Formula; Case; Theory; Remark; Result
ferroelectric Pca2_1 Hf0.5Zr0.5O2(001) film sandwiched between Ti-terminated TiN(111) electrodes under short-circuit conditions; 8 cation planes thick, ordered alloy, rock-salt TiN strained to fit the film, single domain, polarization counted from cubic fluorite, with Ga in place of all the outermost cations and 1/2 O removed for each outermost cation at its top interface, polarized away from the top interface; r²SCAN+rVV10; "not checked against measurements; an interface reacted; the film became distorted at an interface"; out-of-plane internal field E_int in the film (positive if parallel to the polarization) -10.1 MV/cm
one Sc atom replacing one Si atom 1.4 Å under the Si-terminated (111) face of NiSi2; -; r²SCAN+rVV10 on rescaled rev-vdW-DF2 geometries; the same calculation in rev-vdW-DF2 missed its lab check on pure metals; "substitution energy of Sc for Si relative to bulk Sc and bulk Si 0.32 eV; segregation energy ΔE_seg referenced to a like site 4.6 Å beneath the surface (negative values favour this site) 0.74 eV"